Computed values

compound & symmetry & case & method & remark & result \\
\hline
tetragonal Ba2CdSe2F2 & P-4m2, tetragonal & sulfur dopant on a fluorine site (S_F) (site 1 of 2), sublattice concentration 1/8 & PBEsol & - & substitution energy 5.88 eV \\
monoclinic B4NP2As & Cm, monoclinic & - & MN15-L & - & average DOS within approximately ±0.4 eV of the Fermi level 0.043 states/eV per atom \\
HfPdGa2 & Pnma & - & HSE06 & - & calculated energy gap 0.00 eV \\
AlB2P2As & I-4m2 & (100) surface, 6.9 Å film & SCAN & - & work function Φ 4.95 eV \\
hexagonal Y2CS & P6_3/mmc, hexagonal & (11-20) facet, t_film = 9.2 Å & r²SCAN & - & electron affinity χ 2.97 eV \\
orthorhombic ZrBr2Cl & Amm2, orthorhombic & neutral bromine vacancy (V_Br) (site 2 of 3), 32-atom cell, chemical potentials of the pure elements & optB88-vdW & doubtful: it includes the strain energy of another functional's geometry & defect formation enthalpy ΔHf 4.13 eV \\
tetragonal Y4ZnSe3 & I4/mmm, tetragonal & phosphorus dopant on a selenium site (P_Se) (site 1 of 2), sublattice concentration 1/12 & r²SCAN & - & a-axis length 5.789 Å; lattice parameter c 11.54 Å; average bond length at the dopant site (6 nearest neighbors) 2.819 Å; lattice volume change on a per-atom basis -0.380 % \\
trigonal TiSi2C3 & P3m1, trigonal & - & r²SCAN & - & ΔEf -0.27 eV/atom \\
Mo3S3SeTe2 & Cm & sheet, 1 layer & r2SCAN+D3(BJ) & doubtful & electron affinity χ 3.56 eV \\
orthorhombic CaCuIn2 & Cmcm, orthorhombic & (010) facet, t_film = 5.3 Å & BLYP & doubtful: it includes the strain energy of another functional's geometry & specific surface energy 0.39 J/m^2 \\
tetragonal Ga4Al2P3As3 & P-4m2, tetragonal & tin dopant on a gallium site (Sn_Ga) (site 1 of 2), sublattice concentration 1/16 & PBEsol & doubtful & substitution energy 1.49 eV \\
monoclinic Ta10W & C2/m, monoclinic & (100) facet, t_film = 5.8 Å & PBEsol & - & specific surface energy 3.10 J/m^2 \\
BaAg2SnSe3Te & P1 & In substituting for Sn, 1 in 4 & PET-OMat-S (machine-learned potential) & - & substitution energy -0.16 eV \\
trigonal CdGa2SiO6 & P-3m1, trigonal & - & BLYP+D3 & - & calculated widest gap in the density of states around EF 0.569 eV; calculated energy separation between the highest filled and lowest empty states 0.569 eV \\
HgZn2S3 & Fdd2 & (010) surface, 11.7 Å film & r²SCAN & - & electron affinity χ 4.25 eV \\
L12 VPd3 & - & lutetium dopant on a vanadium site (Lu_V), sublattice concentration 1/8 & SevenNet-0 (machine-learned potential) & - & substitution energy -2.93 eV \\